Mg2PCl [P-6m2], (11-20) slab, film thickness 6.7 Å by PBE0@PBE => EA 2.67 eV
AlNbHfC [P-3m1], scandium at the hafnium position, dopant: Sc, 12.5% by r2SCAN => density of states within about 0.4 eV of the Fermi energy 0.318 states/eV per atom
CuCaP [P63/mmc], neutral copper on the phosphorus site, pure-element reservoirs, 24-atom supercell by WC (remark: doubtful: it includes the strain energy of another functional's geometry) => formation enthalpy 3.10 eV
CoRuSi2 [P21], (100) slab, film thickness 9.2 Å by SevenNet-0 (machine-learned potential) => surface energy per unit area 1.89 J m⁻²
Heusler SnNi2Mn [Fm-3m], (110) slab, film thickness 8.4 Å by PBEsol => density of states within about 0.2 eV of the Fermi energy 0.643 states/eV per atom, spin polarisation near the Fermi level -28.50 %, largest on-site spin moment 3.697 μ_B
ordered Si0.75Ge0.25 [P-4m2] by r2SCAN => cell volume per atom 20.7 Å³ per atom
ThCoAu [P63/mmc] by PBEsol (remark: doubtful: the cell and its end members may not have kept one structure) => energy of mixing ΔE_mix (reference states: ThAu2 and ThCo2, both in space group P6/mmm) 185.8 meV atom⁻¹
MoNbS4 [P-6m2], antimony at the molybdenum position, 1 in every 4 substituted by PBE+D3(BJ) (remark: doubtful) => density of states within about 0.4 eV of the Fermi energy 0.486 states/eV per atom
Ga2PN [P-4m2] by PBEsol => cell volume per atom 15.4 Å³ per atom
IrPtSi2 [P21/m], (001) surface, 12.1 Å film by SevenNet-0 (machine-learned potential) => surface energy per unit area 0.92 J m⁻²
ordered GaP0.5Sb0.5 [Pmn21], (100) slab, film thickness 4.1 Å by PBE => EA 3.73 eV
TaMoN [P4/nmm], F substituting for N, 1 in 8 by LDA => density of states within about 0.4 eV of the Fermi energy 0.350 states/eV per atom
GaS, nanosheet by r2SCAN+D3(BJ) => EA 3.75 eV
Sb4S3Te3 [Cm], sheet, 1 layer by r2SCAN (remark: doubtful) => EA 4.84 eV
Ni2CoS4 [Fddd] by PBEsol => unit-cell edge length a 9.239 Å, unit-cell parameter b 9.240 Å, c lattice constant 9.245 Å
Co2HfSi2 [I4/mmm], (100) surface, 3.7 Å film by SCAN => work function φ 4.74 eV
Mg6SiSnGe [Imm2] by PET-OMAD-S (machine-learned potential) => isotropic shear modulus μ (Hill approximation) 31.75 GPa, VRH Young's modulus 77.86 GPa, highest Γ-point phonon frequency of the simulation cell 293.1 1/cm, energy of mixing ΔE_mix (reference states: Mg6SiGe2 and Mg6SiSn2, both in space group Immm) 6.580 meV atom⁻¹, VRH Poisson's ratio 0.226, longitudinal wave speed c_L in a polycrystal 5.488 km/s
CdPb3S4 [R-3m], gallium at the cadmium position, 1 in every 4 substituted by SCAN => theoretical widest band gap in the vicinity of the Fermi level 0.214 eV, theoretical energy separation between the highest filled and lowest empty states 0.000 eV
ordered AlP0.8As0.2 [R3m], sulfur at the phosphorus position (site 1 of 4), 1 in every 12 substituted by PBE (remark: doubtful) => net μ_spin per cell 0.103 μ_B, largest on-site spin moment 0.009 μ_B
ReBaO3 [Pm-3m] by WC => density of states within about 0.4 eV of the Fermi energy 0.556 states/eV per atom
ordered Ge0.2Si0.8 [C2/m], (100) slab, 5.6-Å-thick slab passivated with hydrogen by HSE06@PBE => EA 3.00 eV
NaKTe [Pnma] by PET-OMat-S (machine-learned potential) => formation energy from the elements -1.02 eV/atom
CdCaF4 [P4/mmm] by PET-MAD-S 1.6 (machine-learned potential) => formation energy from the elements -3.40 eV/atom
Ga4AsPSb2 [Pm] by PBE => longitudinal wave speed c_L in a polycrystal 4.455 km/s, transverse elastic wave velocity in the polycrystal 2.616 km/s, Debye characteristic temperature from elastic data 291.8 K